Calculations on the etch step (*NH)3SiF + HF(g) + HF(g) → (*NH)2SiF2 + *NH2 + HF(g) (HF breaking the Si-N back bond, with a second HF as the proton's relay; NH in place of three of the site's O neighbours) on α-cristobalite SiO2(101) with 4.9 single silanols per nm² (1.63 nm² cell) with transition-state theory on HSE06-D3(BJ)//r²SCAN+rVV10 (remark: r2SCAN+rVV10 missed its lab check on barriers; a higher saddle may lie on the way; the products lie above the transition state; the saddle covers only a later part of the step) yield a base-10 logarithm of the forward rate constant in s⁻¹ at 25 °C, with the adsorbed state as the initial state of 4.0, a base-10 logarithm of the forward rate constant in s⁻¹ at 250 °C, with the adsorbed state as the initial state of 7.6 and a base-10 logarithm of the forward rate constant in s⁻¹ at 600 °C, with the adsorbed state as the initial state of 9.6.